At the r2SCAN ΔSCF level, an In atom (with a share of the trapped electrons; neighbours O at 2.07, 2.09, 2.18 and 2.40 Å; nearest metal In at 2.66 Å; 2.68 Å from the defect) at interstitial H (charge -1; as a hydroxyl; nearest metals Ga at 2.3 Å, Ga at 2.6 Å, In at 2.6 Å, Ga at 2.6 Å and In at 2.7 Å) in amorphous oxide of In and Ga in the atomic ratio 1:1 (remark: not checked against measurements; a learned potential made the glass; metals trap two of the electrons, and in HSE06 such forms are almost never as stable as charge +1; includes a lasting rearrangement of the glass; without the cell's charged background, about 0.2 eV higher per unit of positive charge) shows a core-level In 3d binding-energy shift (relative to its element's mean in the defect-free film) of -0.46 eV.